Simulation summary

orthorhombic Al3Mo3NbTa2Ti3 (Cmm2) by GGA-PBEsol → bulk modulus 168 GPa
Sc6Se3Te2O (C2/m) by HSE12s → electronic density of states near the Fermi level (within about 0.4 eV) 0.398 states/eV per atom, Sc2SeTe–Sc2SeO mixing energy (R-3m endmembers as reference) 81.92 meV/atom
tetragonal InNaRb2F6 (I4/m) by r²SCAN (remark: doubtful) → lowest Γ-point phonon frequency excluding acoustic modes (imaginary reported as negative) 44.81 1/cm
tetragonal GaLuY2N (P4/mmm) by PET-MAD-S 1.6 (machine-learned potential) → cell volume per atom 20.8 Å3/atom
tetragonal LiNaTeO4 (I-4), +1.6% [110] uniaxial strain by HSE → theoretical direct band gap 5.026 eV, ΔE vs. the undeformed cell 0.308 meV/atom, uniaxial normal stress (compression negative) 0.380 GPa
TiRh2 (Cmmm), +1% biaxial strain in the (001) plane by DFT-LDA → electronic density of states near the Fermi level (within about 0.2 eV) 0.683 states/eV per atom, ΔE vs. the undeformed cell 3.009 meV/atom, average of the two in-plane principal stresses (tension taken as positive) 3.481 GPa
trigonal NbSi5C4Ge2 (P3m1) by SCAN → theoretical band-gap energy 0.00 eV
tetragonal Cd3RuFe2 (P4/mmm) by HSEsol (remark: doubtful: the cell isn't fully relaxed) → theoretical band-gap energy 0.00 eV
Zr2HfC2N (P-3m1), on the lattice of Zr2NbC2N by HSE → theoretical band-gap energy 0.00 eV
tetragonal RuTaN (P4/nmm) by GGA-PBEsol → cell volume per atom 11.8 Å3/atom
TiTaWMo (Pm) by HSE → theoretical band-gap energy 0.00 eV
monoclinic AlCrMnB2 (C2/m) by optB88-vdW+SOC → theoretical band-gap energy 0.00 eV
La3YBi4 (Cmmm) by r²SCAN → cell volume per atom 35.6 Å3/atom
tetragonal Sn8AuAgIr2 (I4/mmm), +6.75% shear, axes [001] and [100] by r²SCAN (remark: without LO-TO splitting) → highest phonon wavenumber at q = 0 (without LO–TO splitting) 169 1/cm
orthorhombic NiPtGeSi (Pmm2), under 2.5 GPa pressure by SOGGA → lowest Γ-point phonon frequency excluding acoustic modes (imaginary reported as negative) 137.6 1/cm
tetragonal SnNb4Sc4Ge3 (I4mm) by HISS+SOC → electronic density of states near the Fermi level (within about 0.4 eV) 0.625 states/eV per atom
orthorhombic AlS (Pnnm) by PET-OMat-S (machine-learned potential) → cell volume per atom 23.7 Å3/atom
monoclinic SnCaK2O4 (P2/m) by HSE → theoretical band-gap energy 3.70 eV
orthorhombic AlGaB2As4 (Amm2) by GGA-PBEsol → bulk modulus 96 GPa
TaRu3Co2 (P-6m2) by DFT-LDA → electronic density of states near the Fermi level (within about 0.2 eV) 1.250 states/eV per atom, spin polarisation in the vicinity of the Fermi level 11.28 %, max. atomic spin moment ms 0.979 Bohr magnetons
monoclinic NaK3H2O2Cl2 (Pm) by r2SCAN+D3(BJ) → effective mass of electrons 0.47 m_e
orthorhombic ZrMnAg2Se4 (Fmm2) by r²SCAN → E_f -0.79 eV per atom
trigonal IrLiS2 (P-3m1) by HSE (remark: without LO-TO splitting) → highest phonon wavenumber at q = 0 (without LO–TO splitting) 347 1/cm
tetragonal PbHgSe2 (P-4m2), +3% equibiaxial strain in (110) by HSE → cell volume per atom 34.8 Å3/atom
rhombohedral ordered MgS0.5Se0.5 (R-3m), under 5 GPa pressure by GGA-PBEsol → cell volume per atom 17.6 Å3/atom
ScAl4As5 (I-4) by MACE-MPA-0 (machine-learned potential) → elastic constant C44 28.19 GPa, Poisson's ratio (Voigt–Reuss–Hill average) 0.369, longitudinal sound velocity vl (polycrystalline) 5.237 km s⁻¹, transverse wave speed cT in a polycrystalline solid 2.385 km s⁻¹, elastic Debye temperature θD 276.0 K
tetragonal In3WTi4 (P4/mmm) by DFT-LDA → electronic density of states near the Fermi level (within about 0.2 eV) 0.849 states/eV per atom
cubic RhYLiSb (F-43m) by SCAN → theoretical direct band gap 1.161 eV
Ti2Mo2C3 (C2/m), +2.25% biaxial strain in the (001) plane, other dimensions held by GGA-PBEsol → lowest Γ-point phonon frequency excluding acoustic modes (imaginary reported as negative) 177.7 1/cm
rhombohedral Pb3SnMo4O16 (R3) by DFT-LDA → effective mass of electrons 2.40 m_e
trigonal Ga3In3P4Sb2 (P3m1), +1.5% shear, axes [11-20] and [1-100] by GGA-PBEsol (remark: without LO-TO splitting) → highest phonon wavenumber at q = 0 (without LO–TO splitting) 354 1/cm
tetragonal InBiO2S (P4mm) by DFT-LDA → polycrystalline shear modulus in the Voigt-Reuss-Hill approximation 29.57 GPa, aggregate Young's modulus Y (VRH) 80.59 GPa, elastic constant C11 163.3 GPa, elastic constant C12 94.30 GPa, elastic constant C13 60.83 GPa